Within HSE06 hybrid DFT, LuSBr (Pmmn) is found to have a calculated band gap of 3.90 eV.